Simulation summary

| compound | symmetry | system | method | remark | result |
|---|---|---|---|---|---|
| zinc(II) selenide | - | H in an interstitial position neighboring the Se vacancy, charge -1, atom: Zn with 1 Zn at 2.44 Å and 3 Se at 2.54 to 2.87 Å, 1.9 Å from the defect | PBEsol ΔSCF on r2SCAN geometries | such values missed their lab check, which had only other elements | ΔBE(Zn 2p) vs. defect-free bulk -0.80 eV |
| the reaction MoOCl4* → MoCl4* + O* on Si-terminated Mo3Si(110) precovered with 8.9 Si per nm² | - | 1.35 nm² cell | RPBE//rev-vdW-DF2 | the surface itself rearranges; only an estimate, as no saddle converged; it binds differently on the clean surface | change in apparent activation energy relative to the clean surface, both measured from the gas phase 1.36 eV |
| (CH3)2NNH2 on O/Mo(110) at an O precoverage of 10.7 atoms/nm² | - | 1.12 nm² surface supercell | RPBE//rev-vdW-DF2 | the same calculation in rev-vdW-DF2 missed its lab check on clean surfaces; the layer rearranges into a higher form than its reference, and a lower one may exist; the layer has a lower arrangement that the search missed | E_ads (negative if bound) -0.57 eV; ΔE_ads relative to the clean surface (positive = weaker adsorption) 0.04 eV |
| clean GaP(110) | - | etch step *Ga + *PH2 + HF(g) → *Ga-F + PH3(g) (HF turning PH2 into PH3; once the site has reacted with 2 HF), 1.25 nm² supercell | r2SCAN+rVV10 | - | d(Ga–F) of the new bond in the product 2.20 Å |
| complexation reaction [Pt(OH)4(H2O)2] + C5H8O2 ⇌ [Pt(C5H7O2)(OH)3(H2O)2] + H2O in aqueous medium | - | ligand, in any protonation state: acetylacetonate | r2SCAN-D4/SMD//B3LYP-D4 with 12 explicit outer waters | not checked against measurements, and ωB97M-V/SMD's mean absolute error on binding constants is 2.5 log units | log_10 K (25 °C) 7.5 |
| zinc(II) oxide | - | substitutional Li impurity at the Zn site neighboring a substitutional Li impurity at the Zn site, -1 charge state, S = 1/2, symmetry close to C1 | r2SCAN on HSE06 geometries | - | total lithium spin population 0.00 electrons; total oxygen spin population 0.93 electrons; total zinc spin population 0.07 electrons |
| isolated Ti_ad on Co(0001) (biaxial tension, ε = 3%) | - | - | transition-state theory on r2SCAN+rVV10 with RPBE's prefactor | not checked against measurements | single-path hopping rate in the most favorable direction at 25 °C 1.1e+10 s⁻¹; single-path hopping rate in the most favorable direction at 100 °C 3.7e+10 s⁻¹; single-path hopping rate in the most favorable direction at 250 °C 1.4e+11 s⁻¹ |
| isolated Mn adatom on clean β-Si3N4(0001) | - | adsorbed without reacting with the surface | r2SCAN+rVV10 | this method missed its lab check; the surface is metastable, as it has a lower form | adatom binding energy Eb, free-atom reference (positive = bound) 4.49 eV |
| disilicon dinitride oxide | Cmc2_1, #36 | substitutional Sc impurity at the Si site, charge +1, spin 1, about C1 symmetry, nucleus: Si with 1 O at 1.61 Å and 3 N at 1.71 to 1.75 Å, 1.75 Å from the atom with the most spin | PBEsol on HSE06 geometries | - | spin-up minus spin-down electron count in the atom's Voronoi cell -0.002 electrons |
| single C atom inserted into amorphous W64B20N16 | - | averaged over the simulated samples | r2SCAN | not checked against measurements; a cell of the glass isn't fully settled; the settled glass's own saddles weren't calculated, which makes the barrier unsure; an unconverged hop may be higher; a site's energy may be too low, if the glass itself settled; a most stable site has a host atom moved to another place, and a lower one may have been missed; a learned potential made the glass | zero-point correction to the activation energy of diffusion -0.03 eV |
| bare (110)-oriented tungsten surface | - | C atom (bonded to H, 2 C and Hf, and to W of the surface) of intact adsorbed HfCp(NMe2)3, coverage = 0.88/nm2 | r2SCAN ΔSCF on r2SCAN+rVV10 geometries | not checked against measurements; partly dissociated, with a bond stretched by over 18% | core-level C 1s binding-energy shift (relative to C bonded to H, 2 C and Hf in gaseous HfCp(NMe2)3, after adding the adsorbate-free surface's work function) -1.06 eV; initial-state part of the C 1s shift (relative to C bonded to H, 2 C and Hf in gaseous HfCp(NMe2)3, after adding the adsorbate-free surface's work function) 1.49 eV; final-state (screening) part of the C 1s shift (relative to C bonded to H, 2 C and Hf in gaseous HfCp(NMe2)3, after adding the adsorbate-free surface's work function) -2.55 eV |
| reaction NH3* → NH2* + H* on Rh(211) precovered with 1.7 hfac per nm² | - | 1.78 nm² cell, hfac: hexafluoroacetylacetonate | RPBE//rev-vdW-DF2 | not checked against measurements; the layer has a lower arrangement that the search missed; the search may have missed a lower arrangement of the layer | ΔrE for separately adsorbed species 0.01 eV |
| SiH2I2 adsorbed on Si-terminated PtSi(011) (axes b < a < c) precovered with 3.8 CH3 per nm² | - | 1.58 nm² cell | RPBE//rev-vdW-DF2 | the same calculation in rev-vdW-DF2 missed its lab check on clean surfaces; it binds differently on the clean surface | ΔE_ads relative to the clean surface (positive = weaker adsorption) 0.06 eV |
| second TS in the aqueous Zn-Te bond-breaking reaction between HBr and the Zn(OH)(H2O)2-TeH cluster model of ZnTe | - | 3 further explicit waters, etchant at 1 mol/L, its parts already together, a path on which the metal first binds the new group; at this point: Zn-Te breaks | ωB97M-V/SMD//B3LYP-D4 | - | Zn–Te(leaving group) Wiberg bond index 0.08; IAO atomic charge at the Zn centre 1.49 e; net atomic charge of the leaving Te from IAO population analysis -0.79 e |
| ferroelectric o-phase (Pca21) Hf0.5Zr0.5O2 (001) layer between two grounded N-terminated VN (111) contacts | - | abrupt monodomain MFM stack, ordered alloy of 8 cation layers, rs-VN strained to the ferroelectric's lattice, P with respect to cubic fluorite | r2SCAN+rVV10 | this method missed its lab check; an electrode reconstructed; sensitive to spin; includes any change in the interface's bonding | ΔφBn on switching P from pointing toward the electrode to pointing away from it -1.51 eV; effective screening length λ_eff -0.090 Å |
| gaseous CrO2(OH)(OtBu) | - | name: (tert-butoxo)(hydroxo)dioxochromium | G0W0@ωB97X-D3(BJ)//ωB97X-D3(BJ) | not checked against measurements | binding energy of occupied level 7 counted down from the HOMO, degenerate levels counted once 13.5 eV; binding energy of occupied level 8 counted down from the HOMO, degenerate levels counted once 13.6 eV; binding energy of occupied level 9 counted down from the HOMO, degenerate levels counted once 13.7 eV; binding energy of occupied level 10 counted down from the HOMO, degenerate levels counted once 14.0 eV; binding energy of occupied level 11 counted down from the HOMO, degenerate levels counted once 14.1 eV; binding energy of occupied level 12 counted down from the HOMO, degenerate levels counted once 14.4 eV |